r2SCAN meta-GGA gives Y2Pd9Zn (space group P4/mmm) an ε2^inter(0.5 eV) of 82, an ε2^inter(0.75 eV) of 38, an ε2^inter(1 eV) of 22, an ε2^inter(1.25 eV) of 15, an ε2^inter(1.5 eV) of 16 and an ε2^inter(2 eV) of 16.